{"compound": "LiPaSeS2", "space_group": "P21/m", "method": "r²SCAN", "hole mass (at 9° from c) [m_e]": 0.25, "hole mass (along b) [m_e]": 0.47, "hole mass (at 9° from the normal to the bc plane) [m_e]": 2.0}
{"compound": "Ta3Nb4W4", "space_group": "C2/m", "method": "r²SCAN", "states at Fermi level with spin-orbit coupling [per eV per atom]": 0.91, "cohesive energy with spin-orbit coupling [eV/atom]": 7.16}
{"compound": "CaYAuZn", "space_group": "P4mm", "method": "r²SCAN", "states at Fermi level with spin-orbit coupling [per eV per atom]": 0.56}
{"compound": "ScHf2Ti3", "space_group": "P-62m", "method": "r²SCAN", "colour CIELAB (L*)": 82, "colour CIELAB (a*)": 0.00, "colour CIELAB (b*)": 1, "colour CIELAB (C*)": 1}
{"compound": "La2Ag5Al5", "space_group": "Pmmm", "method": "r²SCAN", "mean Bader charge (La) [e]": 1.50, "mean Bader charge (Ag) [e]": -1.09, "mean Bader charge (Al) [e]": 0.49}
{"compound": "Sr2ZrO2S2", "space_group": "I4/mmm", "method": "HSE06", "calculated band gap [eV]": 3.5}
{"compound": "Rb2TcCl5F", "space_group": "I4mm", "method": "r²SCAN+rVV10", "electrons per atom (filled shells, F 2p)": 5.6, "band centre from the valence band top (filled shells, F 2p) [eV]": -3.65}
{"compound": "LaPdAuGa2", "space_group": "P4/nmm", "method": "r²SCAN", "bulk modulus [GPa]": 104}
{"compound": "La4SiTe3", "space_group": "I4/mmm", "method": "r²SCAN+rVV10", "nearest neighbours (La–Si) [Å]": 3.02, "nearest neighbours (La–Te) [Å]": 3.21}
{"compound": "Ta3Ni20B6", "space_group": "Fm-3m", "method": "r²SCAN", "calculated band gap with spin-orbit coupling [eV]": 0.00}
{"compound": "EuPd2Al3", "space_group": "P6/mmm", "method": "r²SCAN", "remark": "metallic, and in good metals electrons carry most of the heat", "bulk over shear modulus": 2.07, "longitudinal sound speed [km/s]": 5.04, "transverse sound speed [km/s]": 2.73, "mean sound speed [km/s]": 3.05, "Debye temperature [K]": 345, "minimum lattice thermal conductivity [W/(m K)]": 0.84}
{"compound": "CaLaPt2As2", "space_group": "P-3m1", "method": "r²SCAN", "states at Fermi level with spin-orbit coupling [per eV per atom]": 0.29}
{"compound": "RbNa2PSe4", "space_group": "P-421c", "method": "r²SCAN+rVV10", "mean electron effective mass [m_e]": 0.65}
{"compound": "GeP", "space_group": "R-3m", "method": "r²SCAN+rVV10", "interband onset [eV]": 1.88, "sunlight absorbed by an opaque piece [%]": 66, "daylight through a 10 nm film [%]": 47, "width of hyperbolic range [eV]": 0.00, "mean interband ε2 from 800 to 2500 nm": 0.03}
{"compound": "ErPtSi", "space_group": "Pnma", "method": "r²SCAN", "unscreened plasma energy of free electrons [eV]": 4.25, "least unscreened plasma energy over polarisations [eV]": 3.51, "lowest plasmon [eV]": 16.96, "sunlight absorbed by an opaque piece [%]": 48, "daylight through a 10 nm film [%]": 34, "width of hyperbolic range [eV]": 0.00}
{"compound": "C10H14N2O2S", "space_group": "P-1", "method": "r²SCAN+rVV10", "shear modulus [GPa]": 3.6, "Young's modulus [GPa]": 9.7, "Poisson ratio": 0.36, "density [g/cm³]": 1.37, "hydrostatic bulk modulus [GPa]": 11.0, "universal anisotropy index": 2.6}